DFT results

CH$_3$CH$_2$I(a) → CH$_2$CH$_2$I(a) + H(a) on Ru(0001) precovered with 2.9 trimethylenemethane/nm², 1.02 nm² cell, tmm: trimethylenemethane
functional: RPBE//rev-vdW-DF2
remark: an adsorbed state may be short-lived; further bonds break past the saddle
activation energy of the reverse reaction from the separately adsorbed products: 0.52 eV

SiH$_3$CH$_3$* → CH$_3$* + SiH$_3$* on F-precovered, Si-terminated Mo$_3$Si(110) (17.7 F/nm²), periodic surface cell of 1.35 square nanometres
functional: RPBE//rev-vdW-DF2
remark: the surface itself rearranges; the layer rearranges into a higher form than its reference, and a lower one may exist; only an estimate, as no saddle converged
activation energy of the reverse reaction from the separately adsorbed products: 0.96 eV
E$_a$,app (from the gas-phase reactant): 4.68 eV

CH$_3$OH* dissociating to CH$_3$* + OH* on Mo(110) carrying 2.3 preadsorbed (Cp) per square nanometre, periodic surface cell of 1.75 square nanometres
functional: RPBE//rev-vdW-DF2
activation energy of the reverse reaction from the separately adsorbed products: 2.37 eV

formation of CH$_2$* and O* from HCHO* on the Ir(111) slab with Cp preadsorbed at a surface density of 1.9 nm⁻², periodic surface cell of 1.61 square nanometres
functional: rev-vdW-DF2
remark: this method missed its lab check on clean surfaces' barriers; an adsorbed state may be short-lived; the layer has a lower arrangement that the search missed
activation energy of the reverse reaction from the separately adsorbed products: 1.16 eV